CaCu6O8 (No. 225), neutral H_i, 30-atom supercell, elemental reference states | HSE06 (remark: doubtful: it includes the strain energy of another functional's geometry) | formation energy: -1.09 eV